Crystal & Space group & Method & Calculated band-gap energy [eV] \\
\hline
InK2Br4Cl & I4mm & DFT (LDA) & 2.45 \\